{"compound": "cation–anion co-doped tetragonal ZrO2 (P42/nmc) with La on 3.12% of cation sites and H on 1.56% of anion sites", "system": "stress-free, one quasi-random Zr31LaO63H cell", "method": "LDA", "remark": "the same calculation in r2SCAN+rVV10 missed its lab check; functionals disagree widely", "one third of the trace of the static dielectric tensor at fixed strain": 42.5, "minimum principal static dielectric constant (clamped, constant strain)": 20.7, "middle eigenvalue of the static dielectric tensor at fixed strain": 51.1, "ε_max^S (static, largest principal value)": 55.7}
{"compound": "polar orthorhombic (space group No. 29) HfO2 co-substituted with La (12.5% of cation sites) and Si (6.25% of cation sites) plus compensating O-site vacancies (3.12% of O sites)", "system": "stress-free, one quasi-random Hf26La4Si2O62 cell", "method": "PBEsol", "one third of the trace of the static dielectric tensor at fixed strain": 24.8, "ε_a at fixed strain (static, long axis)": 23.0, "strain-clamped static dielectric constant ε_bb": 26.7, "static dielectric constant along the polar c axis at fixed strain": 24.8}
{"compound": "tetragonal HfO2 in P42/nmc with Al at 3.12% and Y at 3.12% of the cation sites and O vacancies at 1.56% of the O sites for charge neutrality", "system": "stress-free, one quasi-random Hf30AlYO63 cell", "method": "PBEsol", "remark": "the same calculation in r2SCAN+rVV10 missed its lab check; the tetragonal cell is distorted, and is tetragonal only on average", "one third of the trace of the static dielectric tensor at fixed strain": 31.5, "minimum principal static dielectric constant (clamped, constant strain)": 19.8, "middle eigenvalue of the static dielectric tensor at fixed strain": 36.1, "ε_max^S (static, largest principal value)": 38.7}
{"compound": "Ti-substituted Hf0.25Zr0.75O2 with the tetragonal P42/nmc structure and an Ti cation fraction of 3.12%", "system": "stress-free, one quasi-random Zr24Hf7TiO64 cell", "method": "r2SCAN+rVV10", "remark": "this method missed its lab check", "one third of the trace of the static dielectric tensor at fixed strain": 52.3, "minimum principal static dielectric constant (clamped, constant strain)": 18.3, "middle eigenvalue of the static dielectric tensor at fixed strain": 68.8, "ε_max^S (static, largest principal value)": 69.8}
{"compound": "Ho-doped m-Hf0.5Zr0.5O2 (P21/c), 12.5 cat% Ho, with 3.12% compensating O vacancies", "system": "stress-free, one quasi-random Hf14Zr14Ho4O62 cell", "method": "LDA", "one third of the trace of the static dielectric tensor at fixed strain": 18.0, "minimum principal static dielectric constant (clamped, constant strain)": 15.6, "middle eigenvalue of the static dielectric tensor at fixed strain": 18.4, "ε_max^S (static, largest principal value)": 20.2}
{"compound": "La/H co-substituted polar orthorhombic HfO2, La at 3.12% of the cation sublattice and H at 1.56% of the anion sublattice", "system": "stress-free, one quasi-random Hf31LaO63H cell", "method": "LDA", "one third of the trace of the static dielectric tensor at fixed strain": 21.3, "ε_a at fixed strain (static, long axis)": 19.1, "strain-clamped static dielectric constant ε_bb": 23.4, "static dielectric constant along the polar c axis at fixed strain": 21.4}
{"compound": "anatase TiO2 with 1 Al for Ti and 1 V for Ti in 16 formula units", "system": "lowest arrangement found, stress-free, space group Pm, the ideal anatase cell's axes a ≤ b, single domain at 0 K and fixed strain", "method": "LDA", "remark": "the same calculation in r2SCAN+rVV10 missed its lab check; the cell is polar, so this may be a frozen ferroelectric's response", "average static permittivity ⟨ε_s⟩": 43.1, "static ε_r (E ∥ a)": 52.6, "static κ along the b axis": 46.6, "static permittivity ε_c": 30.1}
{"compound": "tetragonal (P42/nmc) HfO2:Lu with Lu at a cation-site fraction of 6.25% and compensating V_O at an O-site fraction of 1.56%", "system": "clamped to the polar phase's (001) plane at -2% biaxial strain, in its own lowest orientation, one quasi-random Hf30Lu2O63 cell", "method": "PBEsol", "remark": "the same calculation in r2SCAN+rVV10 missed its lab check", "one third of the trace of the static dielectric tensor at fixed strain": 41.3, "static ε^S_33 in the film frame, with the fourfold axis in the film plane": 53.9, "minimum principal static dielectric constant (clamped, constant strain)": 20.6, "middle eigenvalue of the static dielectric tensor at fixed strain": 44.6, "ε_max^S (static, largest principal value)": 58.7}
{"compound": "KTaO3 in its perovskite form", "system": "(111) film at 0% biaxial strain, space group Pm-3m, pseudocubic axes a ≤ b ≤ c, single domain at 0 K and fixed strain", "method": "PBEsol", "remark": "the same calculation in r2SCAN+rVV10 missed its lab check; the soft mode is very sensitive to the pseudopotentials", "average static permittivity ⟨ε_s⟩": 319, "static dielectric constant perpendicular to the film": 311, "static ε_r (E ∥ a)": 319, "static κ along the b axis": 319, "static permittivity ε_c": 319}
{"compound": "Ge,Ce-codoped polar orthorhombic Hf0.5Zr0.5O2 (Pca2₁) with 3.12% Ge and 3.12% Ce on the cation sites", "system": "stress-free, one quasi-random Hf15Zr15GeCeO64 cell", "method": "PBEsol", "one third of the trace of the static dielectric tensor at fixed strain": 24.9, "ε_a at fixed strain (static, long axis)": 21.5, "strain-clamped static dielectric constant ε_bb": 27.2, "static dielectric constant along the polar c axis at fixed strain": 26.1}
{"compound": "tetragonal (P42/nmc) HfO2 with Si on 6.25% of the cation sites and Ti on 6.25% of the cation sites", "system": "stress-free, one quasi-random Hf28Si2Ti2O64 cell", "method": "r2SCAN", "remark": "the same calculation in r2SCAN+rVV10 missed its lab check; the tetragonal cell is distorted, and is tetragonal only on average; the cell is held, and may deform if free", "one third of the trace of the static dielectric tensor at fixed strain": 41.2, "minimum principal static dielectric constant (clamped, constant strain)": 18.4, "middle eigenvalue of the static dielectric tensor at fixed strain": 50.8, "ε_max^S (static, largest principal value)": 54.3}
{"compound": "monoclinic P21/c polymorph of HfO2 doped with yttrium (6.25% of metal sites, each cation plane normal to the polar phase's b axis filled before the adjacent one is started) and compensated by oxygen vacancies (1.56% of oxygen sites)", "system": "stress-free, Hf30Y2O63 cell", "method": "r2SCAN", "one third of the trace of the static dielectric tensor at fixed strain": 17.6, "minimum principal static dielectric constant (clamped, constant strain)": 14.7, "middle eigenvalue of the static dielectric tensor at fixed strain": 18.3, "ε_max^S (static, largest principal value)": 19.6}
{"compound": "monoclinic P21/c HfO2 with 3.12% anion-site N doping and 1.56% of O sites vacant for charge compensation", "system": "clamped to the polar phase's (001) plane at -2% biaxial strain, in its own lowest orientation, Hf32O61N2 cell", "method": "r2SCAN", "remark": "not checked against measurements", "one third of the trace of the static dielectric tensor at fixed strain": 16.8, "static ε^S_33 in the film frame, long axis along the normal and twofold axis in the plane": 15.0, "mean electronic dielectric constant": 4.65, "minimum principal static dielectric constant (clamped, constant strain)": 14.4, "middle eigenvalue of the static dielectric tensor at fixed strain": 17.9, "ε_max^S (static, largest principal value)": 18.1}
{"compound": "Zn-doped polar orthorhombic ZrO2 (Pca2₁) with Zn on 3.12% of cation sites and charge-compensating vacancies on 1.56% of O sites", "system": "(001) film at +2% biaxial strain, one quasi-random Zr31ZnO63 cell", "method": "PBEsol", "remark": "not checked against measurements", "one third of the trace of the static dielectric tensor at fixed strain": 28.9, "static relative permittivity ε_r along the film normal at constant strain": 30.3, "mean electronic dielectric constant": 5.45, "ε_a at fixed strain (static, long axis)": 23.5, "strain-clamped static dielectric constant ε_bb": 32.8, "static dielectric constant along the polar c axis at fixed strain": 30.3}
{"compound": "polar orthorhombic (Pca21) Hf0.75Zr0.25O2 with Ti on 3.12% of the cation sites", "system": "stress-free, one quasi-random Hf23Zr8TiO64 cell", "method": "PBEsol", "one third of the trace of the static dielectric tensor at fixed strain": 24.5, "ε_a at fixed strain (static, long axis)": 21.6, "strain-clamped static dielectric constant ε_bb": 27.2, "static dielectric constant along the polar c axis at fixed strain": 24.6}
{"compound": "La/Mo co-substituted Hf0.5Zr0.5O2 (monoclinic, P21/c) with cation fractions of 12.5% and 6.25%, respectively", "system": "stress-free, one quasi-random Hf13Zr13La4Mo2O64 cell", "method": "r2SCAN", "remark": "the monoclinic phase is strongly distorted", "one third of the trace of the static dielectric tensor at fixed strain": 29.4, "minimum principal static dielectric constant (clamped, constant strain)": 19.4, "middle eigenvalue of the static dielectric tensor at fixed strain": 32.0, "ε_max^S (static, largest principal value)": 36.8}